Calculated properties

[PBEsol] Rb2BaO2 (C2/m, No. 12), barium-site yttrium (Y_Ba), 1 in 7 (remark: doubtful): total spin magnetic moment of the cell = 0.000 Bohr magnetons, highest spin moment of any atom = 0.000 Bohr magnetons
[PBEsol+DMFT] TaNbWMo (Cmmm): maximum long-time d-shell magnetic moment in the paramagnetic phase = 0.076 Bohr magnetons, highest instantaneous on-site magnetic moment of the d electrons = 1.740 Bohr magnetons, m*/m_band = 1.046
[r2SCAN] CaAu2In2 (I4/mmm, No. 139): average volume per atom = 23.7 A^3/atom
[PBEsol] ordered Ta2W2.5Mo0.5 (P4/mmm, No. 123), (110) surface, 4.5 Å film: WF = 4.70 eV
[SCAN] ordered Cd0.5Hg0.5S (R3m, No. 160), (11-20) surface, 4.1 Å film: electron affinity = 4.13 eV
[PBEsol] Hg2ZnS3 (Cmc2_1, No. 36), (010) surface, 7.0 Å film: ionization energy = 5.65 eV
[HSE06] LaTiPO (P4/nmm, No. 129): electronic DOS in a window of about ±0.4 eV centered on the Fermi energy = 0.337 states/eV per atom
[r2SCAN+D3(BJ)-ATM] Sr2Pd2Zn3 (C2/m): average volume per atom = 21.5 A^3/atom